When MgSc2Se4 spinel(100) is calculated with r2SCAN, the γ_surf is 0.54 J/m2.
We ran RPBE on the (151) surface of TiGaSi (Cmcm) (remark: on (151), next to Si and Ti) and found that its DFT-RPBE N2 dissociation barrier starting from the gas-phase molecule is 0.54 eV, its activation barrier Ea for N2(ads) dissociation calculated with the RPBE functional is 1.00 eV, its transition-state energy ETS for dissociative adsorption of N2 with the RPBE functional is 0.544 eV and its RPBE energy of N2 fragments coadsorbed on neighboring sites is -1.14 eV.